DFT results

RPBE predicts that a (010)-oriented BaRu3Sn6 surface (space group Cmcm) has a H adsorption energy (RPBE) of -0.59 eV, a N adsorption energy (RPBE) of 0.64 eV and a hydrogen adsorption energy minus nitrogen adsorption energy calculated with the RPBE functional of -1.237 eV.
r2SCAN predicts that YMgIr (space group Pnma) has a ΔH_f of -0.72 eV/atom.